Calculated properties

Calculations on PtCo7 [Fm-3m, cubic] with r²SCAN yield a lattice constant a of 7.181 Å.
With BEEF-vdW, we obtain for Sc_{Al} in aluminum nitride [P4_2/mnm, tetragonal] (substituted fraction x = 1/32) a computed widest gap near the Fermi level of 3.840 eV and a computed gap between filled and empty levels of 3.840 eV. In the lab, undoped AlN (wurtzite, P63mc) shows a band gap of 6.2 eV (300 K, direct).
Calculations on Co8Rh [I4/mmm, tetragonal] with SevenNet-0 (machine-learned potential) (remark: without LO-TO splitting) yield a top optical phonon of 253 cm⁻¹.
Calculations on Zr2MgBaO6 [I-42m, tetragonal] with HSE06 yield an energy of formation of -3.20 eV per atom.
With HSE06, we obtain for the (110) surface of CrGeO4 [I4_1md, tetragonal] (8.8 Å thick film) (remark: doubtful) a computed band gap of 0.54 eV.
With SCAN+rVV10, we obtain for a (100)-oriented slab of TlHgCl (thickness t ≈ 9 Å (ordered-cell indices), F substitution at the outermost Cl sites) a computed band gap of 1.56 eV.
With HSE06, we obtain for La2Sr3BaO6 [C2, monoclinic] a computed band gap of 0.00 eV.
With HSE06, we obtain for ZnMgSe2 [Cm, monoclinic] a computed widest gap near the Fermi level of 2.864 eV and a computed gap between filled and empty levels of 2.864 eV.